Simulation summary

| formula | symmetry | system | method | remark | result |
|---|---|---|---|---|---|
| KTiO3 | C2/m, monoclinic | - | vdW-DF-cx | doubtful | direction-averaged hole mass m_h (harmonic mean) 3.468 mₑ |
| TiSiO4 | I-4 | - | rigid-ion Morse (force field) | - | atomic volume 20 Å^3/atom |
| LiMoOsAl | F-43m | +1.2% biaxial strain in the (001) plane | r2SCAN meta-GGA | without LO-TO splitting | highest phonon wavenumber at q = 0 (without LO–TO splitting) 471 cm-1 |
| MgAg2SiS4 | I-42m, tetragonal | - | vdW-DF-C09 | - | theoretical bandgap energy 1.6 eV |
| SiHF3 | Cmc2_1, orthorhombic | at p = 3 GPa | r²SCAN+rVV10 | - | theoretical bandgap energy 9.0 eV |
| Re3Ga | Fm-3m, cubic | - | GGA-PBEsol | - | compression modulus 323 GPa |
| NaPbIrH6 | P3m1, trigonal | - | r2SCAN meta-GGA | without LO-TO splitting | highest phonon wavenumber at q = 0 (without LO–TO splitting) 2067 cm-1 |
| LaPt3Al2 | P6/mmm, hexagonal | shear strain of +2.25% between the [0001] and [11-20] directions | DFT-LDA | - | DOS within ~0.2 eV of E_F 0.330 states/eV per atom |